When the (311) surface of Au [Im-3m] (9.3 Å film) is calculated with r2SCAN+SOC, the vacuum work function is 5.2 eV. As measured, Au (Fm-3m) has a work function of 5.1 eV (photoelectric). We ran HSE06 on the (110) surface of SrAg2Al2 [P4/nmm] (6.6 Å film) and found that its vacuum work function is 3.5 eV. We ran LDA on a (100) slab of In₂PtSc [I4/mmm, #139] (6.7 Å film) and found that its vacuum work function is 4.1 eV. When a (110) slab of MgScY₂ [P4mm, #99] (7.4 Å film) is calculated with r2SCAN, the vacuum work function is 3.1 eV. We ran TASK on Y_Hf in a sheet of HfSe₄Te (25% Y) and found that its vacuum work function is 6.0 eV. When a (112̄0) slab of CSZr₂ MAX phase (8.5 Å film) is calculated with PBEsol, the vacuum work function is 3.2 eV. When a (100) slab of AlRh₅ [Cmmm, #65] (11.3 Å film) is calculated with PBEsol, the vacuum work function is 5.0 eV. We ran r2SCAN+rVV10 on a (010) slab of AlCo₂NiPt₂ [C2/m, #12] (3.7 Å film) and found that its vacuum work function is 4.9 eV.